Computed values

crystal; space group; method; total magnetic moment per atom [μ_B/atom]
Cs2Cr3ZrO12; R32; DFT (r2SCAN); 0.00
PSF3; P21/c; r²SCAN+D3; 0.00
intermetallic LaZn₁₃; No. 226; r²SCAN+rVV10; 0.00
gadolinium disulfide; No. 14; DFT (PBE); 0.00
ZrReB (zirconium rhenium boride); No. 189; DFT (r2SCAN); 0.00
Li4GeO3(O2); Pm; DFT (r2SCAN); 0.00
C15 NaPt₂; -; DFT (r2SCAN); 0.00
RbCuCl₄ (rubidium copper chloride); No. 15; r²SCAN+rVV10; 0.00
CuGa₃As₂Te₂; No. 115; r²SCAN+rVV10; 0.00
lithium metasilicate; No. 9; hybrid DFT (HSE06); 0.00
KEuCu₂Te₄ (potassium europium copper telluride); No. 99; r²SCAN+rVV10; 0.85
FeTa₂Se₆ (iron tantalum selenide); No. 63; r²SCAN+rVV10; 0.00
BaAg₂SiS₄; No. 121; hybrid DFT (HSE06); 0.00
manganese(II) perrhenate; No. 164; r²SCAN+U; 0.00
LuRu₂P₂ (lutetium ruthenium phosphide); No. 139; DFT (r2SCAN); 0.00
Cs2S; Fm-3m; DFT (PBE); 0.00